Crystal	Symmetry	Theory	Result
MnNi<sub>6</sub>In	No. 123	r²SCAN	V<sub>zz</sub> at the Mn nucleus -0.18 ×10²¹ V/m²; electric field gradient asymmetry η at the manganese nucleus 0.00; Mn quadrupolar coupling magnitude 1.43 MHz; highest NQR transition frequency for Mn 0.428 MHz; V<sub>zz</sub> at the In nucleus 0.83 ×10²¹ V/m²; electric field gradient asymmetry η at the indium nucleus 0.00
Cs<sub>2</sub>Li<sub>2</sub>TiS<sub>4</sub>	No. 132	r²SCAN+rVV10 shifted to the HSE06 gap	ordinary-ray index of refraction at a wavelength of 589 nm 2.12; c-axis refractive index at 589 nm 2.10